- Sc2CuAgTe4 [R3m], temperature: 900, bands: hse06, carriers: electrons, doping: 19: strained cells' stresses (r2SCAN) P-wave modulus M as provided to AMSET 82 GPa